[r²SCAN] intermetallic Li₂PdAl (space group F4̄3m), (1 1 0) surface plane, 4.3 Å film (remark: doubtful): mean density of states in a window of roughly ±0.2 eV centred on E_F = 0.370 states/eV per atom
[GGA-PBE] PdSe2 (space group Pa-3), (111) surface, 7.2 Å film: mean nearest-neighbor separation = 2.519 Å, extent of the slab's atomic coordinates along the surface normal = 5.688 Å, shortest interatomic distance = 2.496 Å
[PBEsol+D3(BJ)] wurtzite AlSb (space group P63mc), (11-20) surface, 13.0 Å film: valence band maximum below the vacuum level = 5.01 eV; vs expt.: AlSb (phase not stated): ionisation energy = 5.22 eV (photothreshold)
[HSEsol] Sn3GeSe8 (space group P-3m1), sheet, 1 layer: calculated E_gap = 1.01 eV
[GGA-PBE] InSb (indium antimonide) (space group Pmmn), (0 1 0) surface plane, 15.2 Å film: calculated E_gap = 0.00 eV; vs expt.: bulk InSb (zincblende, F-43m): band gap = 0.17 eV (300 K)
[r²SCAN] NaAlGe (sodium aluminum germanide) (space group P4/nmm), (1 0 0) surface plane, 8.4 Å film: valence band maximum below the vacuum level = 3.26 eV
[GGA-PBEsol] fcc Cu, substitutional manganese, 1 in 27: substitution energy E_sub = 0.62 eV
[r²SCAN] Si6Ge5C (space group Cm): length of lattice vector a = 6.526 Å, b = 11.34 Å, unit-cell parameter c = 6.523 Å, conventional unit cell angle β = 109.2 °
[SevenNet-0+D3(BJ) (machine-learned potential)] In₂AlN₂As (space group Cm): mean atomic volume = 17.6 Å³/atom
[revTPSS] 2H-WTe₂, 2D sheet, 3 layers: calculated E_gap = 0.93 eV; vs expt.: WTe2 (1T', 6-layer polytype): band gap = 0.06 eV (quantum spin Hall monolayer on bilayer graphene/6H-SiC, scanning tunneling spectroscopy)
[DFT-LDA] Ca₂Zn₂S₃Se (space group P3m1), (112̄0) surface plane, 4.2 Å film: calculated minimum vertical band gap = 2.620 eV
[GGA-PBEsol] Fe3Co3O8 (space group R-3m), Ni substituting for Fe (6-fold site), 1 in 6 (remark: doubtful): mean density of states in a window of roughly ±0.4 eV centred on E_F = 0.565 states/eV per atom, spin polarization around the Fermi energy = -74.02 %, net magnetic moment of the simulation cell (spin only) = 16 μB, largest local spin magnetic moment μ_spin = 3.405 μB
[PW91] GaAlNAs (space group P3m1), (112̄0) surface plane, 7.2 Å film: electron affinity = 4.42 eV
[GGA-PBE] SnCSi4 (space group Cm): mean density of states in a window of roughly ±0.4 eV centred on E_F = 0.161 states/eV per atom
[GGA-PBEsol] HfZrN₂ (hafnium zirconium nitride) (space group P4/mmm), tungsten dopant on a zirconium site, under -0.8% of biaxial strain in the (001) plane, 1 in 8: length of lattice vector a = 3.173 Å, unit-cell parameter c = 4.513 Å, doped-site bond distance d_avg, averaged over the 6 nearest neighbours = 2.233 Å, relative change in volume per atom = -0.599 %
[HSE] KAgO (space group I4/mmm): calculated E_gap = 2.97 eV